DFT results

formula & space group & theory & magnitude of the longitudinal piezoelectric coefficient d33 along c [pC/N] \\
\hline
NaBa4Be2Zr2B6O18ICl2 & P42nm & PBEsol, for one domain at 0 K & 20.4 \\
Ba2Zn5O7 & Cmc21 & r2SCAN, for one domain at 0 K & 71.0 \\